RPBE//rev-vdW-DF2 run on HI* → H* + I* on F-precovered Ir(111) (13.6 F/nm²), 1.03 nm² cell finished: reverse activation barrier from the separately adsorbed products = 0.72 eV